{"formula": "FeCo2Pt3", "sg": "Cmmm", "case": "neutral Fe vacancy, Fe-rich", "xc": "r²SCAN", "energy of formation [eV]": 1.76}
{"formula": "Tl2SrSe2", "sg": "R-3m", "case": "neutral selenium vacancy, μ_Se at the Se-rich limit", "xc": "r²SCAN", "energy of formation [eV]": 3.64}
{"formula": "Sc7Ti22TaW3N33", "sg": "P1", "case": "neutral nitrogen vacancy, μ_N at the N-rich limit", "xc": "r²SCAN", "energy of formation [eV]": 2.89}
{"formula": "Ca4Ni11FeO16", "sg": "P-1", "case": "neutral Ni vacancy, Ni-rich", "xc": "r²SCAN+U", "energy of formation [eV]": 0.88}
{"formula": "Pt2GaGeSe8", "sg": "P2/m", "case": "neutral selenium vacancy, μ_Se at the Se-rich limit", "xc": "r²SCAN", "energy of formation [eV]": 0.30}
{"formula": "Ir3OsSb3Te2S3", "sg": "R3", "case": "neutral antimony vacancy, μ_Sb at the Sb-rich limit", "xc": "r²SCAN+rVV10", "energy of formation [eV]": 4.84}
{"formula": "Ba3Ni6V2O8(AsO4)4", "sg": "P1", "case": "neutral nickel vacancy, μ_Ni at the Ni-rich limit", "xc": "r²SCAN+U", "energy of formation [eV]": 5.15}
{"formula": "GaSnI4", "sg": "C2/m", "case": "neutral tin vacancy, μ_Sn at the Sn-rich limit", "xc": "r²SCAN", "energy of formation [eV]": 2.25}
{"formula": "CoTi2Ta3O12", "sg": "Cmmm", "case": "neutral oxygen vacancy, μ_O at the O-rich limit", "xc": "r²SCAN", "energy of formation [eV]": 5.59}
{"formula": "K2PaSbO6", "sg": "Fm-3m", "case": "neutral O vacancy, O-rich", "xc": "r²SCAN", "energy of formation [eV]": 4.16}
{"formula": "La4Gd12Al16O47", "sg": "Pm", "case": "neutral Gd vacancy, Gd-rich", "xc": "r²SCAN", "energy of formation [eV]": 4.22}
{"formula": "sodium bismuth sulfide", "sg": "P2/c", "case": "neutral bismuth vacancy, μ_Bi at the Bi-rich limit", "xc": "r²SCAN+rVV10", "energy of formation [eV]": 3.49}
{"formula": "LiMg2AlV4O8", "sg": "I4/mmm", "case": "neutral vanadium vacancy, μ_V at the V-rich limit", "xc": "r²SCAN+U", "energy of formation [eV]": 0.47}
{"formula": "Y2MgPo4", "sg": "Pnma", "case": "neutral yttrium vacancy, μ_Y at the Y-rich limit", "xc": "r²SCAN+rVV10", "energy of formation [eV]": 5.29}
{"formula": "LuInS2", "sg": "R-3m", "case": "neutral S vacancy, S-rich", "xc": "r²SCAN+rVV10", "energy of formation [eV]": 4.04}
{"formula": "UZr2C3", "sg": "P-3m1", "case": "neutral carbon vacancy, μ_C at the C-rich limit", "xc": "r²SCAN", "energy of formation [eV]": 1.63}